{"formula": "Co2Ge", "sg": "Pnma, no. 62", "xc": "DFT-r2SCAN", "bulk modulus [GPa]": 201}
{"formula": "Nb3Ta", "sg": "Fm-3m, no. 225", "xc": "DFT-r2SCAN", "bulk modulus [GPa]": 182}
{"formula": "Ni5Ge", "sg": "P4/mmm", "xc": "DFT-r2SCAN", "bulk modulus [GPa]": 212}
{"formula": "FeCo5Al4", "sg": "R-3m", "xc": "DFT-r2SCAN", "bulk modulus [GPa]": 184}
{"formula": "Er2GeO5", "sg": "P21/c, no. 14", "xc": "DFT-r2SCAN", "bulk modulus [GPa]": 133}
{"formula": "Mo2Y2C3", "sg": "C2/m, no. 12", "xc": "DFT-r2SCAN", "bulk modulus [GPa]": 165}
{"formula": "Y4BSe3", "sg": "R-3m, no. 166", "xc": "DFT-r2SCAN", "bulk modulus [GPa]": 77}
{"formula": "GaNaTeSe", "sg": "I212121, no. 24", "xc": "r²SCAN+rVV10", "bulk modulus [GPa]": 27}
{"formula": "ZrCu4Te4", "sg": "P-43m, no. 215", "xc": "DFT-r2SCAN", "bulk modulus [GPa]": 60}
{"formula": "TiSc2O5", "sg": "Cmc21, no. 36", "xc": "r²SCAN+U", "bulk modulus [GPa]": 173}
{"formula": "ZnMg4Te5", "sg": "R3m, no. 160", "xc": "r²SCAN+rVV10", "bulk modulus [GPa]": 40}
{"formula": "CoZrP", "sg": "Pnma, no. 62", "xc": "DFT-r2SCAN", "bulk modulus [GPa]": 206}
{"formula": "rock-salt YP", "xc": "r²SCAN+rVV10", "bulk modulus [GPa]": 92}
{"formula": "Bi4Sc5Se", "sg": "I4/mmm, no. 139", "xc": "DFT-r2SCAN", "bulk modulus [GPa]": 66}
{"formula": "TlMn3S6", "sg": "P-3m1", "xc": "DFT-r2SCAN", "bulk modulus [GPa]": 30}
{"formula": "Ti2NbBi", "sg": "P4/mmm", "xc": "DFT-r2SCAN", "bulk modulus [GPa]": 126}